According to r²SCAN, tetragonal CePa4O10 [#139] has an electronic density of states N(E_F) with SO coupling of 0.82 per eV per atom.
According to r2SCAN shifted to the HSE06 gap, LiTaO3 [R-3c] has a lowest photon energy with direct absorption coefficient α_dir ≥ 1 μm⁻¹ of 4.94 eV, a calculated energy difference ΔE (absorption onset minus band gap) of 0.12 eV, a lowest photon energy with direct absorption coefficient α_dir ≥ 10 μm⁻¹ of 5.08 eV, an absorption coefficient at 589 nm from direct transitions of 0.00 per μm and a maximum theoretical PV efficiency for a 0.5-micrometer-thick absorber (direct absorption only) of 0.0 %.